DFT results

compound  symmetry  functional  energy of mixing from K2PtSe2 and K2PtS2 in the Immm structure [meV/atom]
K2PtSeS  C2/c  DFT (LDA)  7.894